Simulation summary

HSE06 on r2SCAN+rVV10 geometries run on polar orthorhombic HfO2 (space group 29) with cation-site Er at 6.25% and compensating O vacancies on 1.56% of the O sublattice, in-plane lattice fixed to the polar phase's (001) plane at 0% biaxial strain, most stable orientation of this phase, one Hf30Er2O63 special quasirandom structure (remark: not checked against measurements) finished: energy relative to the polar orthorhombic Pca2_1 film = 0.0 meV per formula unit
r2SCAN+rVV10 run on N:ZrO2 (antipolar Pbca, N on 3.12% of anion sites, compensating V_O on 1.56% of O sites), Zr32O61N2 supercell in its lowest-energy orientation, clamped to the -2% biaxially strained (111) plane of the polar phase (remark: not checked against measurements) finished: energy relative to the polar orthorhombic Pca2_1 film = -13.1 meV per formula unit
HSE06 on r2SCAN+rVV10 geometries run on antipolar Pbca-HfO2 with 6.25% of the host cations replaced by aluminum and 6.25% by tantalum, in-plane lattice fixed to the polar phase's (001) plane at 0% biaxial strain, most stable orientation of this phase, one Hf28Al2Ta2O64 special quasirandom structure (remark: not checked against measurements) finished: energy relative to the polar orthorhombic Pca2_1 film = 13.8 meV per formula unit
GGA-PBEsol run on polar orthorhombic ZrO2 (space group 29) with cation-site Sc at 12.5% and compensating O vacancies on 3.12% of the O sublattice, in-plane lattice fixed to the polar phase's (001) plane at -2% biaxial strain, most stable orientation of this phase, one Zr28Sc4O62 special quasirandom structure (remark: not checked against measurements; the polar phase is strongly distorted) finished: energy relative to the polar orthorhombic Pca2_1 film = -22.7 meV per formula unit
r2SCAN+rVV10 run on tetragonal (P42/nmc) HfO2 with In on 6.25% of the cation sites and compensating vacancies on 1.56% of the O sites, clamped to the polar phase's (001) plane at -2% biaxial strain, in its own lowest orientation, one quasi-random Hf30In2O63 cell (remark: this method missed its lab check; the tetragonal cell is distorted, and is tetragonal only on average) finished: energy relative to the polar orthorhombic Pca2_1 film = 45.0 meV per formula unit
GGA-PBEsol run on tetragonal (P42/nmc) Hf0.5Zr0.5O2 with Ga on 12.5% of the cation sites and compensating vacancies on 3.12% of the O sites, clamped to the polar phase's (111) plane at +2% biaxial strain, in its own lowest orientation, one quasi-random Hf14Zr14Ga4O62 cell (remark: the same calculation in r2SCAN+rVV10 missed its lab check; the polar phase is strongly distorted; the tetragonal cell is distorted, and is tetragonal only on average) finished: energy relative to the polar orthorhombic Pca2_1 film = -26.6 meV per formula unit
r²SCAN run on antipolar orthorhombic Pbca HfO2 with a barium cation fraction of 6.25% and a compensating oxygen-vacancy concentration of 3.12% of O sites, in-plane lattice fixed to the polar phase's (001) plane at -2% biaxial strain, most stable orientation of this phase, one Hf30Ba2O62 special quasirandom structure (remark: not checked against measurements) finished: energy relative to the polar orthorhombic Pca2_1 film = -52.1 meV per formula unit
GGA-PBEsol run on O-deficient, Sr-doped monoclinic HfO2 (P21/c), 6.25% of cation sites holding Sr and 3.12% of O sites empty for charge neutrality, in-plane lattice fixed to the polar phase's (111) plane at 0% biaxial strain, most stable orientation of this phase, one Hf30Sr2O62 special quasirandom structure (remark: not checked against measurements; the monoclinic phase is strongly distorted) finished: energy relative to the polar orthorhombic Pca2_1 film = 29.6 meV per formula unit
r2SCAN+rVV10 run on tetragonal (P42/nmc) Hf0.5Zr0.5O2 with Y on 6.25% of the cation sites and Ta on 6.25% of the cation sites, clamped to the polar phase's (001) plane at 0% biaxial strain, in its own lowest orientation, one quasi-random Hf14Zr14Y2Ta2O64 cell (remark: this method missed its lab check) finished: energy relative to the polar orthorhombic Pca2_1 film = 41.9 meV per formula unit
HSE06 on r2SCAN+rVV10 geometries run on Ti:HfO2 in the antipolar Pbca phase, 12.5 cation% Ti, in-plane lattice fixed to the polar phase's (001) plane at 0% biaxial strain, most stable orientation of this phase, one Hf28Ti4O64 special quasirandom structure (remark: not checked against measurements) finished: energy relative to the polar orthorhombic Pca2_1 film = -5.5 meV per formula unit
r²SCAN run on Hf0.5Zr0.5O2 in the tetragonal P42/nmc structure with Be replacing 3.12% of the cations, charge-balanced by vacancies on 1.56% of the O sites, in-plane lattice fixed to the polar phase's (001) plane at 0% biaxial strain, most stable orientation of this phase, one Zr16Hf15BeO63 special quasirandom structure (remark: the same calculation in r2SCAN+rVV10 missed its lab check; the tetragonal cell is distorted, and is tetragonal only on average) finished: energy relative to the polar orthorhombic Pca2_1 film = 22.2 meV per formula unit
GGA-PBEsol run on tetragonal (P42/nmc) Hf0.5Zr0.5O2 with Zn on 3.12% of the cation sites and compensating vacancies on 1.56% of the O sites, clamped to the polar phase's (111) plane at 0% biaxial strain, in its own lowest orientation, one quasi-random Zr16Hf15ZnO63 cell (remark: the same calculation in r2SCAN+rVV10 missed its lab check) finished: energy relative to the polar orthorhombic Pca2_1 film = 32.0 meV per formula unit